Calculated properties

NbMoSe2Te2 (space group P-6m2), neutral molybdenum antisite on the tellurium site, 24-atom cell, from the pure elements | r²SCAN (remark: doubtful: it includes the strain energy of another functional's geometry) | E_form: 3.60 eV
Rb3CoH6 (space group Fm-3m), neutral vacant cobalt site, 40-atom cell, from the pure elements | PET-OMat-S (machine-learned potential) | E_form: 2.79 eV